Calculated properties

formula & symmetry & system & theory & remark & result \\
\hline
CeIrAl4Ga2 & P4/mmm & at 1.5 GPa & DFT-PBEsol & - & computed band gap 0.00 eV \\
WFeIr$_2$ & P4/mmm & - & mTASK & - & density of states within about 0.2 eV of the Fermi level 0.455 states/eV per atom; mean Fermi velocity 4.920 10⁵ m/s \\
La$_3$Mg$_4$Y & P4/mmm & - & hybrid DFT (HSE06) & - & computed band gap 0.00 eV \\
rhombohedral Ba$_2$BiTaO$_6$ & - & at 6 GPa & DFT (r2SCAN) & - & volume 15.2 Å³/atom \\
Cu$_3$TaS$_3$Te & R3m & - & DFT-PBEsol & - & formation energy -0.53 eV/atom \\
CaCuFeGe$_2$ & I$\bar{4}$m2 & ε$_{biax}$ = -2.4% in the (001) plane & optB88-vdW & not the ground state & net magnetic moment 0.35 μB/atom \\
B$_7$NAs$_6$ & I$\bar{4}$m2 & - & r2SCAN+D3(BJ) & - & computed band gap 0.53 eV \\
TmCsTe2 & R-3m & on the lattice of TmTlTe2 & DFT-PBEsol & - & mean Fermi velocity 0.689 10⁵ m/s; spin polarisation near the Fermi level -83.90 %; largest spin moment on one atom 1.530 μB \\